DFT results

[PBEsol+U] SrV2O6 (C2/c), (001) surface, 5.6 Å film: valence band maximum below the vacuum level = 7.71 eV
[HLE17] RhPt4, (110)-cut slab, thickness ≈ 9 Å, indexed as {210} in the underlying cubic cell: vacuum work function = 6.16 eV
[PBEsol] CsCl-type TmCd: DOS within ~0.4 eV of EF = 3.808 states/eV per atom, DOS spin polarization near EF = -83.79 %, largest atomic spin magnetic moment = 1.292 Bohr magnetons
[HSE06] TaMoS2Te2 (P3m1), As substituting for S (site 2 of 4), 1 in 12: net spin magnetization integrated over the cell = 4.904 Bohr magnetons, largest atomic spin magnetic moment = 0.446 Bohr magnetons
[r²SCAN+SOC] Ti3Ir4In (P4/mmm, tetragonal), cadmium replacing indium, substitution level 1/4: DOS within ~0.4 eV of EF = 0.572 states/eV per atom
[PET-OMAD-S (machine-learned potential)] Lu3In3Te5Se (Cm): compression modulus = 31 GPa
[SevenNet-0 (machine-learned potential)] Ac4Cd4As3PO4 (I4mm, tetragonal): GH = 29.43 GPa, Young's modulus (Voigt–Reuss–Hill average) = 77.90 GPa, ω_max(Γ) of the simulation cell = 491.7 cm^-1, energy relative to the composition-weighted average of AcCdPO and AcCdAsO in their P4/nmm forms = 2.895 meV/atom, Hill-averaged Poisson ratio = 0.324, longitudinal sound speed in the polycrystalline material = 3.789 km/s
[r²SCAN] SrCuGe3 (Fmm2, orthorhombic): lattice constant a = 6.293 Å, b lattice parameter = 6.336 Å, unit-cell edge length c = 10.01 Å, volumetric mass density = 6.141 g cm⁻³, mean NN distance = 2.636 Å, average distance from Sr to its 18 nearest neighbors = 3.418 Å
[PBEsol] Cs2CuMnI3Cl3 (Fmm2, orthorhombic): ω_max(Γ) of the simulation cell = 337.9 cm^-1, largest atomic spin magnetic moment = 3.901 Bohr magnetons
[r²SCAN] A15 V3Ge (Pm-3n), Re substituting for Ge, 1 in 8: lattice constant a = 4.738 Å, ⟨dNN⟩ (dopant site, 12-fold coordination) = 2.653 Å, volume change per atom = 0.162 %
[PBEsol] Mg2Ti4CN (P-3m1, trigonal), (11-20)-oriented surface, 4.6-Å-thick slab: vacuum work function = 3.48 eV
[r²SCAN] CaIrPtSi2 (P4/nmm), (100) surface, 6.1 Å film: vacuum work function = 4.11 eV